DFT results

Formula; Symmetry; Method; Largest local moment [μ_B]; Saturation magnetization [T]; Lowest energy among non-FM spin configurations, referenced to FM [meV per magnetic atom]
tetragonal Cr₂SiO₄ (chromium(II) orthosilicate); I4₁/amd, #141; r²SCAN+rVV10; 2.82; 0.00; -309